First-principles data

formula & symmetry & method & remark & result \\
\hline
AgSrZn & P4/nmm & PBEsol & - & mean atomic volume 24.9 Å³/atom \\
NaO2Tl & R3m & PBEsol & doubtful & static relative permittivity 14.5 \\
O3PbTa & Pm-3m & TPSS & - & electronic DOS in a window of about ±0.2 eV centered on the Fermi energy 0.424 states/eV per atom \\
ruarsite (AsRuS) & P2_1/c & r2SCAN & without LO-TO splitting & highest optical phonon frequency at Γ 447 cm⁻¹ \\